Formula	Space group	Case	Functional	Remark	⁹⁵Mo HFC tensor principal component closest to zero [MHz]	Principal value of A(⁹⁵Mo) second largest in magnitude [MHz]	Largest-magnitude principal value of the ⁹⁵Mo hyperfine tensor [MHz]	⁹⁵Mo isotropic HFCC due to spin polarization of the core electrons [MHz]
bixbyite In2O3	Ia-3	Al on In's site next to Mo on In's site, charge +2, spin 1/2, on the In site with 6 O at a mean 2.18 Å and the In site with 6 O at a mean 2.19 Å, about C1 symmetry, nucleus: Mo with 6 O at 1.81 to 2.24 Å, part of the defect and with the most spin	HSE06	transition-metal guests' couplings missed their lab check; the orbital term is left out, and may be large	48.8	70.7	165	19.1